Simulation summary

compound; space group; system; functional; remark; substitutional energy [eV]
hexagonal lithium peroxide; -; fluorine substitutional on oxygen, 1 in 16; SevenNet-0 (machine-learned potential); -; -2.42
cubic Ag2 Ga1 Li1; Fm-3m, No. 225; cadmium substitutional on silver, 1 in 16; PBEsol; -; 0.21
monoclinic ordered GaP0.8As0.2; Cm, No. 8; germanium substitutional on gallium (site 2 of 5), 1 in 15; rSCAN; doubtful: it includes the strain energy of another functional's geometry; 1.99
monoclinic Al2 As2 Ga3 P3; Cm, No. 8; tin substitutional on aluminum (next to 1 As and 3 P), 1 in 6; PET-OMat-S (machine-learned potential); -; 1.43